Simulation summary

Crystal; Space group; Case; Method; Remark; Result
orthorhombic VTiO₄; Pmn2₁; (100)-oriented surface, 8.7 Å slab; r²SCAN; -; "density of states N(E) averaged over approximately EF ± 0.2 eV 0.164 states/eV per atom; spin polarization ratio near the Fermi energy 99.98 %; maximum spin magnetic moment on a single atom 0.915 μ_B"
trigonal GaTlSSe; P3m1; -; PBE+D3(BJ); -; cell volume per atom 25.6 Å³ per atom
Ta2NbGe6; C222; (001) surface, 6.8 Å film; GGA-PBE; -; work function Φ 4.35 eV
trigonal TiPBr; P3m1; atomically thin sheet, 1 ML; HSE; doubtful; IP 5.99 eV
trigonal Cd₆S₅Te; P3m1; -; GGA-PBEsol; -; computed energy gap between occupied and unoccupied states 0.000 eV
monoclinic NbP₂; C2/m; -; LDA; doubtful: it includes the strain energy of another functional's geometry; formation energy per atom -0.78 eV per atom
hexagonal PdSe; P6₃/mmc; (112̄0)-oriented surface, 7.6 Å slab; r²SCAN; -; density of states N(E) averaged over approximately EF ± 0.2 eV 0.554 states/eV per atom
ZrTi2N3; I4/mmm; -; AM05; -; density of states N(E) averaged over approximately EF ± 0.4 eV 0.404 states/eV per atom
NbLiO₃; -; (101̄1)-oriented film, around 9 angstroms thick, outermost oxygen swapped out for sulfur; GGA-PBE; -; computed direct gap Eg,dir 2.557 eV
Hf5Zr; P-6m2; Ta substituting for Hf (site 2 of 3), 1 in 20; PET-MAD-S 1.6 (machine-learned potential); -; substitutional energy 0.51 eV
monoclinic Cd₄PbS₅; C2/m; (010)-oriented surface, 7.8 Å slab; LAK; doubtful: it includes the strain energy of another functional's geometry; surface energy per unit area 0.52 J m-2
rhombohedral AgLaO₂; R3̄m; (112̄0)-oriented surface, 5.8 Å slab; HSE06@PBE; -; computed band gap 3.48 eV
Ta2BP; R-3m; (11-20) surface, 5.0 Å film; GGA-PBE; doubtful: it includes the strain energy of another functional's geometry; surface energy per unit area 2.51 J m-2
monoclinic SnGe₃Si₂N₈; Pm; neutral Sn-on-Ge antisite (site 3 of 3), relative to the pure elements, supercell of 28 atoms; PET-OMat-S (machine-learned potential); -; formation enthalpy 1.42 eV
cubic ZrOS; P2₁3; (001)-oriented surface, 11.5 Å slab; LDA; -; IP 5.00 eV
ScN; -; (001)-oriented film, around 11 angstroms thick, outermost scandium swapped out for indium; revPBE; -; IP 3.83 eV